Calculated properties

According to DFT-r2SCAN, As$_{2}$InO$_{7}$Tl (space group P-1) has an electron density of states mass of 3.1 m_e, an effective density of conduction states at 300 K of 1.4e+20 per cm³, a distance to the next conduction band of 0.23 eV, a hole mass of 9.9 m_e, a hole density of states mass of 10 m_e and an effective density of valence states at 300 K of 8e+20 per cm³. According to DFT-r2SCAN, Ta3Be2B4 (space group C2/m) has a permittivity at 633 nm (ε1) of 6.1 and a permittivity at 633 nm (ε2) of 22. According to DFT-r2SCAN, At$_{2}$Li$_{5}$N (space group Immm) has an electron effective mass of 0.27 electron masses. At the r²SCAN+SOC level, BAsO3 (space group P-1) shows a r2SCAN gap with the coupling of 4.65 eV.